1. Hf14ZrVO32 (P1): r²SCAN atomic volume 11.4 Å³/atom
2. La2Au3In5 (Cmc2_1): r²SCAN atomic volume 24.0 Å³/atom
3. TaCuGa2 (P4/mmm): r²SCAN atomic volume 14.6 Å³/atom
4. Ti2CN (R-3m): r²SCAN atomic volume 9.8 Å³/atom